DFT results

PET-OMat-S (machine-learned potential) gives monoclinic ZrPtGe (P2₁/m) a lowest optical phonon at the zone centre (negative if imaginary) of 64.38 cm⁻¹.
HSE06 hybrid DFT gives trigonal NiCu₃Ag₂ (P-3m1) a lowest optical phonon at the zone centre (negative if imaginary) of 44.65 cm⁻¹.
DFT (PBEsol) gives orthorhombic BaScAgS₂Se (Cmcm) (at 1 GPa) a lowest optical phonon at the zone centre (negative if imaginary) of 41.70 cm⁻¹.
DFT (PBEsol) gives monoclinic Na₂LaBiTeS₃ (Pm) (-0.5% uniaxial strain along [001]) a lowest optical phonon at the zone centre (negative if imaginary) of 48.36 cm⁻¹, a mean electronic relative permittivity of 7.624 and a long-wavelength refractive index (mean over directions) of 2.761.